Simulation summary

The (110) surface of zinc-blende MnSe [F-43m] was studied in r2SCAN+rVV10, where its ionization energy equals 5.89 eV.